DFT (r2SCAN) gives trigonal Ta2CSe (space group P-3m1, trigonal) a heat of formation of -0.70 eV per atom.
r2SCAN+U+rVV10 predicts that triclinic CuCrO4 (copper(II) chromate) (space group P-1, triclinic) has a heat of formation of -1.31 eV per atom.
DFT (r2SCAN) predicts that cubic Ti8C7 (space group P4_332, cubic) has a heat of formation of -0.99 eV per atom.
DFT (r2SCAN) predicts that orthorhombic WTa4CsSi10N20 (space group Amm2, orthorhombic) has a heat of formation of -1.20 eV per atom.
DFT (r2SCAN) gives orthorhombic RhTmGe (space group Pnma, orthorhombic) a heat of formation of -1.09 eV per atom.
DFT (r2SCAN) predicts that tetragonal Ba2CeO8 (space group I-42m, tetragonal) has a heat of formation of -1.96 eV per atom.
DFT (r2SCAN) gives hexagonal ordered Sc1.5Al0.5N (space group P6_3/mmc, hexagonal) a heat of formation of -1.57 eV per atom.
DFT (r2SCAN) predicts that orthorhombic Ga2PdHo (space group Cmcm, orthorhombic) has a heat of formation of -0.86 eV per atom.
hybrid DFT (HSE06) gives rock-salt YN (space group Fm-3m) a heat of formation of -1.81 eV per atom. As measured, it has a formation enthalpy of -71.5 kcal/mol, or -1.55 eV/atom (fcc, 298 K).
r2SCAN+rVV10 predicts that trigonal Na6AlB29N26H18 (space group P3, trigonal) has a heat of formation of -1.00 eV per atom.
DFT (PBEsol) gives hexagonal Al3Pd (space group P6_3/mmc, hexagonal) a heat of formation of -0.35 eV per atom.
DFT (r2SCAN) predicts that CoNi12Ga2Sb (space group I4/mmm) has a heat of formation of -0.14 eV per atom.
DFT (r2SCAN) predicts that tetragonal HfZn4Y2O4S5 (space group P-4m2, tetragonal) has a heat of formation of -2.24 eV per atom.
DFT (r2SCAN) gives SrMnSiO5 (space group P-1) a heat of formation of -2.76 eV per atom.
hybrid DFT (HSE06) predicts that tetragonal CrScO4 (space group I4_1/amd, tetragonal) has a heat of formation of -2.44 eV per atom.
r2SCAN+rVV10 gives tetragonal Ga2MgCa (space group I-42d, tetragonal) a heat of formation of -0.04 eV per atom.
DFT (r2SCAN) gives RuPtSn2 (space group P-3m1) a heat of formation of -0.29 eV per atom.
DFT (r2SCAN) gives triclinic Ir4Sr5NaO18 (space group P1, triclinic) a heat of formation of -1.73 eV per atom.
DFT (r2SCAN) gives orthorhombic Sm3SrSi4 (space group Cmcm, orthorhombic) a heat of formation of -0.76 eV per atom.
r2SCAN+rVV10 gives tetragonal La3SbHO2Cl (space group P4/nmm, tetragonal) a heat of formation of -2.64 eV per atom.
DFT (r2SCAN) predicts that Ta4Ni25 (space group I-43m) has a heat of formation of -0.12 eV per atom.
DFT (r2SCAN) gives monoclinic Ti9Ca10H4O26 (space group Pm, monoclinic) a heat of formation of -3.07 eV per atom.
hybrid DFT (HSE06) predicts that orthorhombic Sr3C2N4Te (space group Pnnm, orthorhombic) has a heat of formation of -1.00 eV per atom.
r2SCAN+rVV10 predicts that tetragonal AlZr6KSi9Te2 (space group P-4m2, tetragonal) has a heat of formation of -0.79 eV per atom.